Simulation summary

With r2SCAN, we obtain for P6_3mc InN with a substitutional Si_In concentration of 4.5×10²⁰ cm⁻³ (1.39% of In sites) (neutral dopants in a periodic supercell, undoped r2SCAN lattice parameters) (remark: not checked against measurements) a mean lattice strain Δa/a on cell relaxation of -0.201 %, a relative c-axis expansion expected on cell optimization of -0.155 %, an in-plane lattice strain (⊥ c) on relaxing the cell of -0.224 % and a linear lattice dilation per unit dopant density of -4.51 Å^3.
Calculations on P63mc 4H-SiC with 2.78% Cd occupancy of the Si sublattice (1.3×10²¹ cm⁻³) (neutral dopants repeated periodically, hexagonal (h) site with 4 C neighbors, r2SCAN lattice constants of the undoped host, site symmetry 3m) with r2SCAN (remark: not checked against measurements; another form is close in energy, and other methods may prefer it) yield a mean lattice strain Δa/a on cell relaxation of 0.465 %, a relative c-axis expansion expected on cell optimization of 0.513 %, an in-plane lattice strain (⊥ c) on relaxing the cell of 0.442 %, a linear lattice dilation per unit dopant density of 3.46 Å^3 and a calculated ΔEg from dopant-induced strain only of -0.003 eV.